DFT results

According to HSEsol, the (010) monoclinic In2Al2PSb3 surface in Cm, #8 (d_slab = 10.9 Å) has a theoretical smallest direct gap of 1.501 eV.